First-principles data

Dy₅Mo₂O₁₂ (space group C2, monoclinic) / r2SCAN+U shifted to the HSE06 gap / index of refraction for c-polarized light (589 nm) 2.14 / refractive index at 589 nm nearly normal to the bc plane 2.35 / principal refractive index at 589 nm approximately along b* 2.86
TlBaScF₆ (space group P312, trigonal) / r2SCAN shifted to the HSE06 gap / RI at 589 nm (polarization ⊥ c) 1.60 / index of refraction for c-polarized light (589 nm) 1.58
K₃Ca₂OsO₆ (space group C2/m, monoclinic) / r2SCAN shifted to the HSE06 gap / index of refraction at 589 nm almost perpendicular to the ab-plane 1.94 / n(589 nm) at 4° from the a axis 1.99 / refractive index nb at 589 nm 2.00
CsTlMo2O8 (space group P-3m1) / r2SCAN shifted to the HSE06 gap / RI at 589 nm (polarization ⊥ c) 1.85 / index of refraction for c-polarized light (589 nm) 1.87
LiTlDyCl₅ (space group C2/c, monoclinic) / r2SCAN+rVV10 shifted to the HSE06 gap / refractive index at 589 nm at 13° to the c axis 1.78 / refractive index nb at 589 nm 1.84 / n(589 nm) at 33° from the a axis 1.85
TlGaSiF₆ (space group P3m1, trigonal) / r2SCAN shifted to the HSE06 gap / RI at 589 nm (polarization ⊥ c) 1.70 / index of refraction for c-polarized light (589 nm) 1.68
CaAg₂MgCl₆ (space group R3, rhombohedral) / r2SCAN shifted to the HSE06 gap / RI at 589 nm (polarization ⊥ c) 1.83 / index of refraction for c-polarized light (589 nm) 1.80
C₁₃H₁₆S₅ (space group P2₁, monoclinic) / r2SCAN+rVV10 shifted to the HSE06 gap / refractive index at 589 nm at 31° to the c axis 1.75 / n(589 nm) at 15° from the a axis 2.04 / refractive index nb at 589 nm 2.25